Formula & Space group & Functional & Lowest ω_opt(Γ) (< 0 if imaginary) [1/cm] \\
\hline
ordered InSe0.5S0.5 & R3m, no. 160 & rev-vdW-DF2 & 41.73 \\